Simulation summary

(100)-oriented Cu₄La surface (space group I-4m2, no. 119) by the study of adsorption in HSE06 (starting from r2SCAN's structures) => adsorption energy of H by HSE06 -0.904 eV
(111)-oriented RhNiAs surface (space group P4/nmm, no. 129) by the study of adsorption in HSE06 (starting from r2SCAN's structures) => adsorption energy of H by HSE06 -0.83 eV, adsorption energy of CO by HSE06 -1.878 eV, adsorption energy of H less that of CO by HSE06 1.05 eV